DFT results

With PBEsol on HSE06 geometries, we obtain for a Hf atom occupying an Al lattice site adjacent to a Mg atom occupying an Al lattice site (Hf_{Al}–Mg_{Al}) in θ-Al2O3 (charge -1, spin 1/2, on the Al site with 6 O at a mean 1.93 Å and the Al site with 6 O at a mean 1.93 Å, about C1 symmetry, nucleus: Al with 6 O at 1.82 to 1.94 Å, 3.04 Å from the atom with the most spin) a N↑ − N↓ in the atom's Voronoi cell of 0.013 electrons.
With DFT (r2SCAN), we obtain for a Ga atom (bonded to 5 O; to 4 O without the defect; 2.50 Å from the defect) at interstitial H (charge +1; as a hydroxyl; nearest metals Ga at 2.3 Å, Zn at 2.4 Å, Ga at 2.5 Å, Ga at 2.5 Å and Zn at 2.6 Å) in amorphous Ga-Zn oxide (Ga:Zn = 2:1) (remark: not checked against measurements; a learned potential made the glass; without the cell's charged background, about 0.2 eV higher per unit of positive charge; with the core hole its sign may differ) a ΔEB(Ga 1s, initial state) with respect to the pristine-film Ga average of -0.23 eV and a defect-induced initial-state shift in the Ga 1s binding energy of the same atom of 0.09 eV.
Calculations on the reaction Co(iPr-amd)2* → Co(CH3CH(CH3)NC(CH2)NCH(CH3)CH3)(iPr-amd)* + H* on Si-terminated CoSi2(111) precovered with 6.1 Co per nm² (1.49 nm² cell, iPr-amd: N,N'-diisopropylacetamidinate) with harmonic transition-state theory on RPBE//rev-vdW-DF2 (remark: the program warned about an electronic state; may be too fast, as any rise to the separated fragments isn't counted; may be bound too weakly, as this method favours another spin; the reactant is unbound in this method, so this means little) yield a log10(k1/s⁻¹), forward step, T = 200 °C of 0.8, a log10(k1/s⁻¹), forward step, T = 300 °C of 2.6 and a log10(k1/s⁻¹), forward step, T = 400 °C of 4.0.
With r2SCAN+rVV10, we obtain for the reaction Si-O + CH3OH → Si-OCH3 + H-O of one molecule with one Si-O bond in amorphous-phase HfSiO4 (one site selected for a low-lying product, d(Si–O) = 1.59 Å, ∠Si–O–Hf = 103°, attacked Si with 4 O neighbors, leaving O with 1 Si and 1 Hf) (remark: this method missed its lab check on reaction energies; a learned potential made the glass; other bonds change too; the search is unsure in glasses with a metal) an E(product) − E(empty glass) − E(free molecule) of -1.06 eV.
With r2SCAN+rVV10 with HSE06 band edges, we obtain for a B atom occupying a Mo lattice site (B_{Mo}) in orthorhombic MoO3 (under the most favourable growth conditions for the dopant, Δμ_B = -4.79 eV and Δμ_Mo = -4.98 eV relative to the elemental phases) (remark: not checked against measurements) a ΔHf (EF = E_VBM + Eg/2) of 3.72 eV.
With HSE06 on r2SCAN geometries, we obtain for a Zn atom (neighbours O at 1.90, 1.94 and 2.14 Å; H at 1.62 Å; nearest metal Ga at 3.05 Å; 1.62 Å from the defect) at interstitial H (charge -1; as H on metal; nearest metals Zn at 1.6 Å, In at 1.9 Å, Zn at 2.5 Å, Ga at 3.5 Å and Ga at 3.5 Å) in InGaZnO4 with an amorphous structure (remark: such values missed their lab check; a learned potential made the glass; usually not the lowest form at this charge) a ⁶⁷Zn NQCC (C_Q) of 29.3 MHz and an electric-field-gradient (EFG) asymmetry η of 0.61.
With DFT (r2SCAN), we obtain for an O atom (bonded to 1 In and 2 Ga; to 2 In and 2 Ga without the defect; 2.60 Å from the defect) at an O vacancy holding two H (charge 0; as two H on metals; the missing O was bonded to 1 In, 1 Ga and 1 Zn; nearest metals Ga at 1.8 Å, Zn at 1.9 Å, In at 2.2 Å, Ga at 3.2 Å and Ga at 3.5 Å) in amorphous mixed oxide of indium, gallium and zinc in the atomic proportions 3:2:1 (remark: not checked against measurements; a learned potential made the glass; with the core hole its sign may differ) a ΔEB(O 1s, initial state) with respect to the pristine-film O average of -0.12 eV and a defect-induced initial-state shift in the O 1s binding energy of the same atom of -0.11 eV.
With collision-limit rate theory on ωB97M-V//ωB97X-D3(BJ), we obtain for the gas-phase protolysis NiCl2 + (CH3)2NNH2 → Ni(CH3N(CH3)NH)Cl + HCl (remark: this method missed its lab check on rates; no saddle was found, and the real rate may be far lower; a ground state's spin is unsure; the pair may be trapped as a complex) a log10 of an upper limit on the reaction probability per collision at 100 °C in the high-pressure limit of -5.8, a log10 of an upper limit on the reaction probability per collision at 200 °C in the high-pressure limit of -4.6, a log10 of an upper limit on the reaction probability per collision at 300 °C in the high-pressure limit of -3.8 and a log10 of an upper limit on the reaction probability per collision at 400 °C in the high-pressure limit of -3.2.
Calculations on Si on Sn's site in rutile SnO2 in P42/mnm (charge 0, D2h symmetry, local vibrational mode: the highest of 3, mostly of atoms other than the defect's Si, in a phonon gap) with HSE06 at r2SCAN's lattice (remark: its lab check passed, but had no case like this) yield a wave number within the harmonic approximation of 421 cm^-1.
With RPBE//rev-vdW-DF2, we obtain for the reaction Si2Cl6* → 2 SiCl3* on Ni/Si-terminated NiSi(111) precovered with 1.9 acac per nm² (1.54 nm² cell, acac: acetylacetonate) (remark: DFT didn't follow the whole path; the clean surface's cell may differ in width; the clean surface's value is doubtful; further bonds break past the saddle; it binds differently on the clean surface) a transition-state energy relative to that on the clean surface, both referenced to the gas phase of 1.64 eV.
Calculations on the reaction N2H4(g) → N2H3* + H* (dissociative adsorption; N2H3 goes to the In rest atom and H to the In adatom) at an adatom and the nearest rest atom (bare In and bare In) on clean InN(0001) surface with indium adatoms in a (2×2) arrangement (1.30 nm² supercell) with HSE06-D3(BJ)//r2SCAN+rVV10 (remark: not checked against measurements; a structure isn't fully relaxed; its electronic state is in doubt; the surface has already gained unpaired spins) yield an adsorption energy before reaction (negative if bound) of -1.67 eV.
With DD-PBE0 on HSE06 geometries, we obtain for P on the Ga site (P_{Ga}) in cubic GaP (charge -1, spin 1/2, about C3v symmetry, nucleus: Ga with 4 P at 2.35 to 2.37 Å, 3.11 Å from the atom with the most spin, mean of 3 alike) (remark: the isotropic part lacks core polarization) an isotropic hyperfine parameter a(⁶⁹Ga) of -16.8 MHz and a ⁶⁹Ga anisotropic hyperfine parameter b (A∥ = a + 2b) of -1.36 MHz.